Relaxed structures from a DFT study of interstitial H at the coincidence interface of Si-terminated NiSi2(111) with O-terminated α-quartz SiO2(0001)

They can include metastable forms and reference structures, such as a clean host or a free molecule. Learned potentials proposed many of the starting structures, and made any amorphous part.

A periodic cell (HNi37O48Si94), relaxed in r2SCAN with the first 33 atoms held:
180
Lattice="9.52 3.2978 0 -7.616 6.5957 0 -0.1953 -0.3357 27.5296" pbc="T T T"
Si -4.753 6.442 22.61
Si -0.022 7.899 22.603
Si -1.244 3.285 22.786
Si 3.394 4.51 22.949
O 3.27 1.289 23.214
O 0.032 6.485 23.381
O -1.68 4.636 23.582
O -0.311 2.35 23.738
O 7.643 2.522 23.679
O -5.038 5.407 23.823
O 2.839 5.8 23.769
O 3.867 3.497 24.172
Si -0.934 5.776 24.534
Si 3.783 1.877 24.675
Si 0.15 2.378 25.323
Si 2.154 5.787 25.291
Si 0.15 8.963 25.319
Si -5.512 5.615 25.396
Si 5.957 5.669 25.535
Ni -1.815 7.686 25.906
Ni 2.075 1.288 26.141
Ni 4.016 4.518 26.146
Ni 0.282 4.607 26.116
Ni 2.062 7.893 26.2
Ni -1.741 1.216 26.251
Ni -3.65 4.499 26.314
Si 5.871 3.309 26.742
Si 0.188 0.184 26.756
Si 2.116 3.443 26.841
Si -1.652 3.479 26.819
Si -3.659 6.703 26.821
Si 3.953 6.721 26.774
Si 0.157 6.785 26.802
Si -1.546 8.13 0.724
Si 4.198 4.817 0.845
Si 0.425 4.882 0.849
Si -1.508 1.579 0.927
Si 2.299 1.588 0.859
Si 2.29 8.18 0.894
Si -3.371 4.901 0.964
Ni 6.106 3.726 1.639
Ni 4.215 7.036 1.636
Ni 0.399 0.487 1.701
Ni -1.468 3.774 1.721
Ni 2.307 3.772 1.729
Ni -3.417 7.09 1.713
Ni 0.372 7.082 1.677
Si 4.206 2.67 2.436
Si 6.123 5.947 2.396
Si -5.321 5.957 2.405
Si -1.504 5.985 2.435
Si 2.288 5.981 2.4
Si 0.396 9.268 2.409
Si 0.415 2.668 2.451
Si 0.393 0.474 4.008
Si -1.492 3.776 4.017
Si 2.31 3.762 4.018
Si 6.101 3.764 3.959
Si -3.411 7.065 4.003
Si 0.396 7.076 3.98
Si 4.202 7.057 3.964
Ni 2.297 5.978 4.744
Ni 6.105 5.967 4.733
Ni 0.386 9.273 4.745
Ni 0.405 2.666 4.792
Ni 4.217 2.663 4.777
Ni -5.317 5.944 4.751
Ni -1.501 5.975 4.772
Si 2.31 1.53 5.532
Si -1.531 1.581 5.526
Si -3.409 4.861 5.531
Si 0.421 4.884 5.543
Si 4.202 4.878 5.495
Si -1.498 8.163 5.549
Si 2.295 8.165 5.517
Si 4.208 2.612 7.1
Si 0.403 2.653 7.109
Si -1.462 5.986 7.105
Si 0.375 9.279 7.082
Si -5.314 5.835 7.18
Si 2.393 6.019 7.162
Si 6.017 6.022 7.154
Ni 4.203 4.768 7.749
Ni 2.302 1.511 7.815
Ni -1.539 1.584 7.805
Ni -3.315 4.912 7.809
Ni 0.44 4.874 7.828
Ni 2.213 8.195 7.783
Ni -1.489 8.161 7.872
Si 0.379 0.449 8.572
Si 2.318 3.73 8.562
Si -1.489 3.768 8.558
Si 6.094 3.769 8.595
Si -3.394 7.051 8.618
Si 0.423 7.072 8.652
Ni 4.198 7.072 8.864
Si -1.498 1.5 10.143
Si 4.176 5.063 10.06
Si 2.347 1.519 10.182
Si -3.534 4.768 10.212
Si 0.386 4.896 10.177
Si 2.494 8.109 10.207
Si -1.47 8.198 10.275
Ni 0.441 0.442 10.807
Ni -1.503 3.719 10.787
Ni 2.292 3.789 10.799
Ni 6.021 3.832 10.845
Ni -3.354 6.998 10.871
Ni 0.475 7.135 10.922
Ni 4.258 7.117 11.447
Si 0.436 2.63 11.573
Si 4.149 2.582 11.575
Si -1.423 5.952 11.638
Si 8.001 2.785 11.732
Si 2.215 5.929 11.693
Si 6.2 5.936 11.746
Si -5.298 6.059 11.865
Ni 4.067 4.79 12.454
Si -1.352 3.025 13.094
H -5.236 6.496 13.296
Si 4.053 6.7 13.668
Si 8.056 4.03 13.795
Si 3.733 3.082 13.879
Si -0.96 5.226 13.857
O 2.873 7.538 14.456
O -0.177 0.102 14.586
O 2.26 3.016 14.598
O 0.527 5.077 14.555
O 4.65 2.009 14.701
O -1.824 6.172 14.836
O 5.277 6.58 14.764
O 6.811 4.238 14.866
Si 2.16 8.658 15.398
Si 1.318 3.997 15.489
Si -2.61 7.33 15.636
Si 6.043 5.447 15.655
O 0.796 8.064 16.032
O -3.932 6.614 16.195
O 0.256 3.054 16.283
O -2.389 3.006 16.487
O 2.277 4.817 16.511
O 4.941 4.687 16.556
O -6.386 5.798 16.599
O -1.698 7.866 16.852
Si -1.009 3.2 17.304
Si -4.985 6.145 17.31
Si -0.181 8.17 17.316
Si 3.593 4.638 17.45
O -0.886 4.68 17.931
O 7.474 3.03 18.017
O -4.489 4.816 18.104
O 3.521 3.199 18.166
O 2.417 0.767 18.34
O 0.279 7.041 18.373
O -1.005 2.103 18.48
O 3.657 5.843 18.508
Si -0.325 5.709 19.051
Si 2.994 2.03 19.154
Si 7.895 4.078 19.177
Si 4.292 7.161 19.195
O 3.085 7.999 19.834
O 0.893 5.065 19.906
O -1.604 6.112 19.938
O 1.743 2.577 20.009
O -0.458 0.178 20.089
O 4.25 1.563 20.06
O 6.599 4.422 20.1
O -4.167 3.406 20.324
Si 1.114 3.78 20.875
Si -2.467 7.088 20.879
Si 2.313 8.966 20.858
Si 5.883 5.424 21.163
O -0.366 3.481 21.442
O -3.473 6.087 21.679
O -6.118 6.469 21.745
O 1.288 8.025 21.681
O -1.424 7.954 21.779
O 4.62 4.754 21.931
O 2.132 4.003 22.098
O -2.603 2.559 22.318

A periodic cell (HNi37O48Si94), relaxed in r2SCAN with the first 33 atoms held:
180
Lattice="9.52 3.2978 0 -7.616 6.5957 0 -0.1953 -0.3357 27.5296" pbc="T T T"
Si -4.753 6.442 22.61
Si -0.022 7.899 22.603
Si -1.244 3.285 22.786
Si 3.394 4.51 22.949
O 3.27 1.289 23.214
O 0.032 6.485 23.381
O -1.68 4.636 23.582
O -0.311 2.35 23.738
O 7.643 2.522 23.679
O -5.038 5.407 23.823
O 2.839 5.8 23.769
O 3.867 3.497 24.172
Si -0.934 5.776 24.534
Si 3.783 1.877 24.675
Si 0.15 2.378 25.323
Si 2.154 5.787 25.291
Si 0.15 8.963 25.319
Si -5.512 5.615 25.396
Si 5.957 5.669 25.535
Ni -1.815 7.686 25.906
Ni 2.075 1.288 26.141
Ni 4.016 4.518 26.146
Ni 0.282 4.607 26.116
Ni 2.062 7.893 26.2
Ni -1.741 1.216 26.251
Ni -3.65 4.499 26.314
Si 5.871 3.309 26.742
Si 0.188 0.184 26.756
Si 2.116 3.443 26.841
Si -1.652 3.479 26.819
Si -3.659 6.703 26.821
Si 3.953 6.721 26.774
Si 0.157 6.785 26.802
Si -1.548 8.148 0.72
Si 4.196 4.837 0.844
Si 0.424 4.905 0.846
Si -1.509 1.605 0.926
Si 2.298 1.61 0.859
Si 2.289 8.205 0.895
Si -3.372 4.924 0.963
Ni 6.104 3.75 1.632
Ni 4.213 7.06 1.633
Ni 0.396 0.515 1.702
Ni -1.466 3.802 1.717
Ni 2.305 3.797 1.724
Ni -3.419 7.115 1.708
Ni 0.37 7.111 1.669
Si 4.205 2.696 2.429
Si -5.323 5.986 2.4
Si -1.504 6.014 2.428
Si 2.284 6.008 2.393
Si 6.124 5.975 2.387
Si 0.392 9.297 2.405
Si 0.415 2.699 2.451
Si 0.391 0.52 4.012
Si -1.487 3.825 4.013
Si 2.308 3.804 4.01
Si 6.1 3.808 3.95
Si -3.411 7.106 3.997
Si 0.396 7.125 3.971
Si 4.202 7.101 3.959
Ni 7.997 2.728 4.742
Ni -5.319 5.987 4.745
Ni 2.293 6.024 4.727
Ni 6.11 6.016 4.716
Ni 0.406 2.715 4.796
Ni 4.216 2.704 4.763
Ni -1.494 6.027 4.763
Si -1.534 1.633 5.528
Si 2.314 1.576 5.528
Si -3.404 4.912 5.515
Si 0.422 4.936 5.541
Si 4.203 4.925 5.468
Si -1.5 8.216 5.545
Si 2.289 8.212 5.508
Si 0.4 2.723 7.114
Si 4.21 2.679 7.082
Si 7.977 2.756 7.08
Si -1.453 6.063 7.094
Si 2.377 6.09 7.133
Si 6.022 6.095 7.133
Si -5.313 5.906 7.175
Ni 4.2 4.842 7.707
Ni 2.306 1.584 7.812
Ni -1.551 1.654 7.815
Ni 0.437 4.946 7.835
Ni -3.301 4.992 7.787
Ni 2.201 8.271 7.769
Ni -1.494 8.235 7.875
Si 0.375 0.526 8.562
Si -1.49 3.84 8.561
Si 2.325 3.808 8.559
Si 6.072 3.841 8.614
Si -3.389 7.126 8.629
Si 0.412 7.148 8.653
Ni 4.207 7.163 8.793
Si 4.16 5.181 9.963
Si -1.51 1.586 10.144
Si -3.493 4.867 10.149
Si 2.467 8.184 10.145
Si 2.38 1.66 10.167
Si 0.377 4.995 10.191
Si -1.491 8.288 10.296
Ni 0.455 0.54 10.797
Ni -1.505 3.811 10.796
Ni 2.29 3.903 10.806
Ni 6.013 3.911 10.871
Ni -3.358 7.102 10.891
Ni 0.463 7.23 10.926
Ni 4.276 7.258 11.397
Si 0.445 2.722 11.545
Si -3.312 2.735 11.734
Si 4.121 2.71 11.741
Si 8.005 2.865 11.716
Si 2.196 6.027 11.719
Si -5.303 6.147 11.689
Si -1.421 6.05 11.704
Ni 4.132 4.984 12.213
Si -1.328 3.037 13.088
H 2.472 0.789 13.643
Si 3.994 6.846 13.602
Si 3.327 2.022 13.835
Si 7.995 4.062 13.791
Si -0.874 5.177 13.882
O 2.846 7.689 14.416
O 0.661 5.05 14.478
O -0.257 0.187 14.655
O 4.658 1.616 14.682
O 2.398 3.039 14.699
O 5.127 6.5 14.742
O 6.693 4.229 14.798
O -1.717 5.885 15.062
Si 2.097 8.723 15.421
Si 1.388 4.005 15.5
Si 5.98 5.433 15.639
Si -2.567 7.066 15.746
O 0.745 8.068 16.022
O 0.263 3.1 16.26
O -3.923 6.396 16.271
O -2.391 3.008 16.376
O 2.286 4.852 16.554
O -6.454 5.824 16.64
O 4.961 4.709 16.652
O -1.72 7.755 16.926
Si -1.035 3.192 17.246
Si -0.198 8.113 17.338
Si -5.031 6.029 17.365
Si 3.587 4.583 17.493
O -0.947 4.642 17.949
O 7.43 2.961 18.055
O 3.477 3.092 18.098
O -4.588 4.648 18.084
O -1.044 2.05 18.383
O 0.316 6.971 18.353
O -5.168 7.241 18.412
O 3.624 5.688 18.663
Si -0.329 5.663 19.046
Si 2.996 1.967 19.157
Si 7.886 4.055 19.157
Si 4.24 7.058 19.251
O 0.89 5.007 19.883
O -1.583 6.111 19.95
O 3.057 7.952 19.855
O 1.752 2.529 20.016
O -0.439 0.179 20.055
O 4.273 1.565 20.061
O 6.617 4.424 20.107
O -4.177 3.396 20.37
Si 1.12 3.742 20.871
Si -2.457 7.083 20.884
Si 2.31 8.965 20.851
Si 5.892 5.406 21.182
O -0.364 3.456 21.439
O -3.471 6.088 21.68
O -6.113 6.463 21.733
O 1.279 8.04 21.678
O -1.425 7.956 21.787
O 4.631 4.727 21.941
O 2.136 4 22.089
O -2.6 2.546 22.337

A periodic cell (HNi37O48Si94), relaxed in r2SCAN with the first 33 atoms held:
180
Lattice="9.52 3.2978 0 -7.616 6.5957 0 -0.1953 -0.3357 27.5296" pbc="T T T"
Si -4.753 6.442 22.61
Si -0.022 7.899 22.603
Si -1.244 3.285 22.786
Si 3.394 4.51 22.949
O 3.27 1.289 23.214
O 0.032 6.485 23.381
O -1.68 4.636 23.582
O -0.311 2.35 23.738
O 7.643 2.522 23.679
O -5.038 5.407 23.823
O 2.839 5.8 23.769
O 3.867 3.497 24.172
Si -0.934 5.776 24.534
Si 3.783 1.877 24.675
Si 0.15 2.378 25.323
Si 2.154 5.787 25.291
Si 0.15 8.963 25.319
Si -5.512 5.615 25.396
Si 5.957 5.669 25.535
Ni -1.815 7.686 25.906
Ni 2.075 1.288 26.141
Ni 4.016 4.518 26.146
Ni 0.282 4.607 26.116
Ni 2.062 7.893 26.2
Ni -1.741 1.216 26.251
Ni -3.65 4.499 26.314
Si 5.871 3.309 26.742
Si 0.188 0.184 26.756
Si 2.116 3.443 26.841
Si -1.652 3.479 26.819
Si -3.659 6.703 26.821
Si 3.953 6.721 26.774
Si 0.157 6.785 26.802
Si -1.549 8.137 0.722
Si 4.194 4.824 0.844
Si 0.419 4.893 0.845
Si -1.512 1.588 0.926
Si 2.297 1.597 0.859
Si 2.286 8.188 0.894
Si -3.375 4.907 0.963
Ni 6.102 3.736 1.635
Ni 4.21 7.042 1.636
Ni 0.395 0.497 1.698
Ni -1.471 3.783 1.716
Ni 2.3 3.785 1.719
Ni -3.421 7.097 1.711
Ni 0.366 7.094 1.673
Si 0.412 2.68 2.447
Si 4.199 2.681 2.424
Si -5.326 5.965 2.402
Si -1.507 5.992 2.432
Si 2.28 5.991 2.399
Si 6.121 5.957 2.393
Si 0.391 9.278 2.407
Si 0.39 0.491 4.006
Si -1.495 3.793 4.012
Si 2.3 3.785 4.005
Si 6.096 3.782 3.954
Si -3.414 7.082 4.001
Si 0.388 7.096 3.974
Si 4.196 7.074 3.963
Ni -5.32 5.962 4.746
Ni 2.285 6.002 4.741
Ni 6.104 5.985 4.729
Ni 0.382 9.294 4.742
Ni 0.403 2.686 4.788
Ni 4.204 2.685 4.755
Ni -1.503 5.989 4.771
Si -1.534 1.603 5.524
Si 2.307 1.551 5.528
Si -3.416 4.878 5.533
Si 0.417 4.9 5.541
Si 4.194 4.896 5.479
Si -1.511 8.186 5.525
Si 2.29 8.187 5.518
Si 4.191 2.647 7.075
Si 0.399 2.682 7.104
Si 7.978 2.706 7.076
Si -1.473 6.005 7.098
Si 2.381 6.048 7.15
Si 6.017 6.043 7.145
Si -5.319 5.863 7.178
Ni 4.194 4.799 7.727
Ni 2.298 1.544 7.811
Ni -1.537 1.61 7.805
Ni -3.329 4.933 7.815
Ni 0.435 4.897 7.838
Ni -1.521 8.191 7.834
Ni 2.211 8.231 7.788
Si 0.373 0.481 8.578
Si -1.495 3.792 8.556
Si 2.319 3.767 8.569
Si 6.08 3.799 8.573
Si -3.402 7.076 8.628
Si 0.396 7.103 8.585
Ni 4.186 7.085 8.879
Si 4.172 5.063 10.041
Si -1.501 1.516 10.137
Si 2.338 1.575 10.153
Si -3.544 4.753 10.194
Si 0.388 4.939 10.195
Si 2.452 8.083 10.207
Si -1.517 8.212 10.23
Ni 0.454 0.462 10.827
Ni -1.507 3.732 10.787
Ni 2.296 3.825 10.819
Ni 6.021 3.836 10.817
Ni 0.415 7.193 10.816
Ni -3.393 7.003 10.908
Ni 4.21 7.074 11.485
Si 4.161 2.602 11.559
Si 0.443 2.667 11.568
Si -1.413 5.974 11.641
Si 7.979 2.794 11.704
Si 6.205 5.936 11.739
Si -5.32 6.018 11.695
Si 2.152 5.948 11.794
Ni 4.156 4.768 12.43
Si -1.347 3.021 13.089
H 1.518 6.016 13.127
Si 4.091 6.68 13.703
Si 8.089 4.017 13.78
Si 3.69 3.179 13.905
Si -1.036 5.217 13.901
O 2.96 7.545 14.537
O -0.132 0.088 14.557
O 2.187 3.119 14.558
O 4.542 2.041 14.705
O 0.336 5.082 14.803
O -2.017 6.169 14.757
O 5.34 6.553 14.763
O 6.848 4.199 14.864
Si 2.168 8.661 15.417
Si 1.267 3.994 15.575
Si -2.705 7.345 15.615
Si 6.08 5.406 15.656
O 0.772 8.074 15.985
O -4.025 6.664 16.22
O 0.306 2.967 16.393
O -2.354 2.956 16.499
O 4.947 4.66 16.535
O 2.276 4.809 16.55
O -6.457 5.822 16.674
O -1.722 7.841 16.79
Si -0.211 8.152 17.268
Si -0.999 3.147 17.358
Si -5.033 6.142 17.353
Si 3.613 4.601 17.452
O 7.428 3.001 17.998
O -0.89 4.635 17.966
O 3.537 3.142 18.132
O -4.511 4.787 18.086
O 0.26 7.015 18.309
O 2.405 0.725 18.432
O -1.046 2.064 18.54
O 3.7 5.784 18.531
Si -0.344 5.713 19.044
Si 2.984 2.031 19.173
Si 7.885 4.005 19.186
Si 4.336 7.11 19.2
O 0.871 5.116 19.936
O -1.633 6.154 19.898
O 3.143 7.912 19.905
O -0.425 0.08 20.019
O 1.726 2.631 19.979
O 4.228 1.601 20.11
O 6.621 4.316 20.163
O -4.071 3.352 20.275
Si 1.104 3.813 20.878
Si -2.478 7.103 20.883
Si 2.339 8.92 20.861
Si 5.91 5.38 21.169
O -0.372 3.492 21.441
O -3.473 6.086 21.678
O -6.117 6.469 21.739
O 1.297 8.014 21.695
O -1.42 7.952 21.778
O 4.615 4.763 21.927
O 2.13 4.005 22.098
O -2.593 2.537 22.329

A periodic cell (HNi37O48Si94), relaxed in r2SCAN with the first 33 atoms held:
180
Lattice="9.52 3.2978 0 -7.616 6.5957 0 -0.1953 -0.3357 27.5296" pbc="T T T"
Si -4.753 6.442 22.61
Si -0.022 7.899 22.603
Si -1.244 3.285 22.786
Si 3.394 4.51 22.949
O 3.27 1.289 23.214
O 0.032 6.485 23.381
O -1.68 4.636 23.582
O -0.311 2.35 23.738
O 7.643 2.522 23.679
O -5.038 5.407 23.823
O 2.839 5.8 23.769
O 3.867 3.497 24.172
Si -0.934 5.776 24.534
Si 3.783 1.877 24.675
Si 0.15 2.378 25.323
Si 2.154 5.787 25.291
Si 0.15 8.963 25.319
Si -5.512 5.615 25.396
Si 5.957 5.669 25.535
Ni -1.815 7.686 25.906
Ni 2.075 1.288 26.141
Ni 4.016 4.518 26.146
Ni 0.282 4.607 26.116
Ni 2.062 7.893 26.2
Ni -1.741 1.216 26.251
Ni -3.65 4.499 26.314
Si 5.871 3.309 26.742
Si 0.188 0.184 26.756
Si 2.116 3.443 26.841
Si -1.652 3.479 26.819
Si -3.659 6.703 26.821
Si 3.953 6.721 26.774
Si 0.157 6.785 26.802
Si -1.545 8.129 0.722
Si 4.199 4.814 0.845
Si 0.426 4.882 0.849
Si -1.511 1.578 0.926
Si 2.3 1.59 0.86
Si 2.293 8.178 0.896
Si -3.37 4.899 0.964
Ni 6.105 3.723 1.64
Ni 4.219 7.031 1.635
Ni 0.396 0.487 1.694
Ni -1.466 3.774 1.719
Ni 2.307 3.773 1.732
Ni -3.417 7.089 1.708
Ni 0.375 7.085 1.672
Si 4.206 2.667 2.438
Si 6.127 5.944 2.398
Si -5.322 5.956 2.399
Si -1.501 5.986 2.428
Si 2.288 5.982 2.403
Si 0.395 9.268 2.412
Si 0.415 2.669 2.452
Si 0.391 0.474 4.004
Si -1.487 3.776 4.014
Si 2.312 3.766 4.02
Si 6.1 3.758 3.96
Si -3.408 7.062 3.997
Si 0.401 7.079 3.975
Si 4.211 7.052 3.963
Ni -5.319 5.941 4.735
Ni 2.301 5.987 4.748
Ni 6.117 5.958 4.738
Ni 0.408 2.666 4.793
Ni 4.213 2.653 4.783
Ni -1.49 5.979 4.763
Ni 0.387 9.275 4.75
Si 2.307 1.521 5.535
Si -1.523 1.579 5.545
Si -3.404 4.861 5.509
Si 0.427 4.885 5.538
Si 4.204 4.873 5.487
Si -1.495 8.163 5.549
Si 2.298 8.172 5.532
Si 4.211 2.602 7.099
Si 0.41 2.656 7.107
Si -1.448 5.989 7.091
Si 0.373 9.278 7.085
Si -5.305 5.83 7.158
Si 2.405 6.027 7.158
Si 6.029 6.008 7.151
Ni 4.207 4.753 7.74
Ni 2.297 1.497 7.822
Ni -1.513 1.575 7.843
Ni -3.303 4.911 7.776
Ni 0.45 4.878 7.829
Ni 2.221 8.215 7.81
Ni -1.488 8.155 7.883
Si 2.324 3.732 8.549
Si -1.48 3.776 8.542
Si 0.39 0.45 8.62
Si 6.095 3.768 8.591
Si -3.391 7.039 8.616
Si 0.425 7.075 8.649
Ni 4.22 7.051 8.811
Si 4.179 5.054 10.05
Si 2.361 1.55 10.143
Si -3.502 4.728 10.125
Si -1.504 1.495 10.174
Si 0.39 4.911 10.17
Si 2.501 8.085 10.172
Si -1.487 8.186 10.279
Ni -1.505 3.725 10.776
Ni 2.302 3.797 10.789
Ni 6.011 3.82 10.844
Ni 0.465 0.449 10.917
Ni -3.382 6.979 10.887
Ni 0.473 7.141 10.922
Ni 4.259 7.09 11.419
Si 0.43 2.703 11.539
Si 4.141 2.579 11.591
Si -1.423 5.954 11.637
Si 7.949 2.773 11.736
Si 2.207 5.926 11.706
Si 6.197 5.931 11.735
Si -5.228 5.976 11.717
H -6.46 6.798 12.41
Ni 4.06 4.806 12.465
Si -1.342 3.03 13.085
Si 4.051 6.705 13.669
Si 8.042 4.037 13.791
Si 3.73 3.079 13.869
Si -0.957 5.235 13.858
O 2.883 7.575 14.442
O -0.191 0.117 14.592
O 2.252 3.01 14.585
O 0.527 5.08 14.56
O 4.651 2.023 14.713
O -1.823 6.181 14.835
O 5.279 6.598 14.761
O 6.798 4.249 14.855
Si 2.154 8.671 15.401
Si 1.324 3.995 15.485
Si -2.612 7.337 15.638
Si 6.044 5.463 15.652
O 0.792 8.066 16.029
O -3.939 6.615 16.182
O 0.265 3.055 16.287
O -2.377 3.018 16.472
O 2.289 4.818 16.498
O 4.951 4.708 16.566
O -6.394 5.813 16.601
O -1.7 7.86 16.86
Si -1.003 3.204 17.302
Si -4.987 6.151 17.306
Si -0.182 8.169 17.317
Si 3.597 4.645 17.449
O -0.881 4.681 17.933
O 7.474 3.029 18.017
O -4.495 4.816 18.095
O 3.527 3.205 18.164
O 2.427 0.772 18.338
O 0.285 7.041 18.37
O -1.012 2.103 18.474
O 3.646 5.85 18.508
Si -0.324 5.712 19.052
Si 2.999 2.038 19.153
Si 7.892 4.08 19.176
Si 4.288 7.165 19.192
O 3.086 8.009 19.833
O 0.892 5.071 19.911
O -1.606 6.12 19.933
O 1.743 2.584 20.001
O -0.46 0.183 20.089
O 4.25 1.571 20.063
O 6.596 4.423 20.098
O -4.168 3.408 20.317
Si 1.113 3.782 20.876
Si -2.468 7.092 20.878
Si 2.311 8.971 20.858
Si 5.881 5.428 21.16
O -0.365 3.48 21.442
O -3.475 6.089 21.675
O -6.12 6.472 21.747
O 1.287 8.028 21.679
O -1.423 7.955 21.779
O 4.618 4.758 21.929
O 2.133 4.001 22.098
O -2.603 2.562 22.313

A periodic cell (HNi37O48Si94), relaxed in r2SCAN with the first 33 atoms held:
180
Lattice="9.52 3.2978 0 -7.616 6.5957 0 -0.1953 -0.3357 27.5296" pbc="T T T"
Si -4.753 6.442 22.61
Si -0.022 7.899 22.603
Si -1.244 3.285 22.786
Si 3.394 4.51 22.949
O 3.27 1.289 23.214
O 0.032 6.485 23.381
O -1.68 4.636 23.582
O -0.311 2.35 23.738
O 7.643 2.522 23.679
O -5.038 5.407 23.823
O 2.839 5.8 23.769
O 3.867 3.497 24.172
Si -0.934 5.776 24.534
Si 3.783 1.877 24.675
Si 0.15 2.378 25.323
Si 2.154 5.787 25.291
Si 0.15 8.963 25.319
Si -5.512 5.615 25.396
Si 5.957 5.669 25.535
Ni -1.815 7.686 25.906
Ni 2.075 1.288 26.141
Ni 4.016 4.518 26.146
Ni 0.282 4.607 26.116
Ni 2.062 7.893 26.2
Ni -1.741 1.216 26.251
Ni -3.65 4.499 26.314
Si 5.871 3.309 26.742
Si 0.188 0.184 26.756
Si 2.116 3.443 26.841
Si -1.652 3.479 26.819
Si -3.659 6.703 26.821
Si 3.953 6.721 26.774
Si 0.157 6.785 26.802
Si -1.546 8.13 0.724
Si 4.196 4.814 0.845
Si 0.423 4.88 0.849
Si -1.512 1.577 0.927
Si 2.296 1.586 0.86
Si 2.288 8.177 0.896
Si -3.371 4.897 0.965
Ni 6.102 3.726 1.641
Ni 4.214 7.032 1.633
Ni 0.393 0.484 1.701
Ni -1.467 3.772 1.724
Ni 2.305 3.769 1.728
Ni -3.418 7.088 1.707
Ni 0.371 7.081 1.675
Si 4.204 2.666 2.437
Si 6.122 5.946 2.401
Si -5.322 5.955 2.4
Si -1.506 5.983 2.434
Si 2.286 5.977 2.397
Si 0.389 9.266 2.411
Si 0.414 2.666 2.454
Si 0.383 0.468 4.01
Si -1.49 3.773 4.021
Si 2.31 3.756 4.016
Si 6.094 3.764 3.96
Si -3.412 7.059 3.997
Si 0.393 7.073 3.979
Si 4.202 7.053 3.961
Ni -5.321 5.94 4.737
Ni 2.297 5.973 4.739
Ni 6.104 5.97 4.743
Ni 0.408 2.659 4.799
Ni 4.214 2.652 4.778
Ni -1.502 5.974 4.77
Ni 0.37 9.27 4.751
Si 2.311 1.519 5.542
Si -1.534 1.579 5.529
Si -3.413 4.867 5.537
Si 0.42 4.882 5.537
Si 4.2 4.869 5.488
Si 2.289 8.163 5.505
Si -1.507 8.156 5.565
Si 0.405 2.648 7.113
Si 4.207 2.599 7.1
Si -1.463 5.983 7.101
Si 0.351 9.277 7.085
Si -5.321 5.83 7.161
Si 2.396 6.018 7.153
Si 6.009 6.023 7.158
Ni 4.199 4.747 7.742
Ni 2.306 1.493 7.831
Ni -1.538 1.584 7.815
Ni -3.321 4.926 7.819
Ni 0.439 4.874 7.825
Ni 2.199 8.203 7.764
Ni -1.508 8.146 7.914
Si 0.372 0.446 8.58
Si 2.314 3.73 8.552
Si -1.493 3.771 8.551
Si 6.093 3.771 8.591
Si 0.417 7.069 8.644
Si -3.403 7.041 8.676
Ni 4.184 7.048 8.803
Si 4.174 5.064 10.053
Si 2.454 8.081 10.122
Si -1.495 1.497 10.15
Si 2.346 1.546 10.164
Si -3.548 4.744 10.173
Si 0.387 4.895 10.166
Si -1.48 8.194 10.311
Ni 0.463 0.439 10.837
Ni -1.505 3.719 10.778
Ni 2.29 3.803 10.792
Ni 6.025 3.832 10.842
Ni 0.474 7.136 10.916
Ni -3.374 6.982 10.987
Ni 4.242 7.103 11.412
Si 0.439 2.649 11.572
Si 4.149 2.624 11.579
Si -1.389 5.938 11.634
Si 7.998 2.783 11.732
Si 2.208 5.93 11.699
Si 6.194 5.939 11.745
Si -5.37 5.986 11.751
Ni 4.072 4.831 12.459
H -4.137 6.671 12.511
Si -1.352 3.033 13.086
Si 4.057 6.717 13.67
Si 8.056 4.041 13.791
Si 3.744 3.086 13.854
Si -0.952 5.232 13.861
O 2.887 7.572 14.455
O -0.175 0.122 14.589
O 2.265 3.018 14.571
O 0.532 5.081 14.561
O 4.656 2.022 14.703
O -1.823 6.183 14.828
O 5.284 6.602 14.763
O 6.81 4.249 14.86
Si 2.16 8.678 15.403
Si 1.337 3.996 15.479
Si -2.607 7.341 15.634
Si 6.056 5.467 15.65
O 0.796 8.076 16.029
O -3.934 6.619 16.181
O 0.283 3.056 16.289
O -2.361 3.027 16.462
O 2.305 4.82 16.489
O 4.968 4.716 16.573
O -6.389 5.82 16.605
O -1.696 7.864 16.855
Si -0.99 3.207 17.298
Si -4.981 6.157 17.307
Si -0.179 8.175 17.316
Si 3.608 4.651 17.447
O -0.87 4.684 17.93
O 7.474 3.034 18.018
O -4.489 4.823 18.098
O 3.535 3.212 18.165
O 2.433 0.78 18.336
O 0.287 7.047 18.37
O -1.007 2.107 18.471
O 3.648 5.857 18.505
Si -0.321 5.718 19.051
Si 3.003 2.046 19.152
Si 7.894 4.086 19.175
Si 4.29 7.171 19.192
O 3.086 8.014 19.831
O 0.891 5.079 19.917
O -1.608 6.123 19.927
O 1.745 2.592 19.997
O -0.46 0.188 20.09
O 4.251 1.577 20.066
O 6.597 4.43 20.096
O -4.171 3.412 20.32
Si 1.113 3.786 20.876
Si -2.469 7.094 20.877
Si 2.31 8.973 20.858
Si 5.88 5.431 21.16
O -0.365 3.48 21.442
O -3.475 6.09 21.674
O -6.12 6.474 21.748
O 1.287 8.03 21.678
O -1.423 7.954 21.779
O 4.618 4.758 21.929
O 2.132 4.001 22.099
O -2.604 2.563 22.314
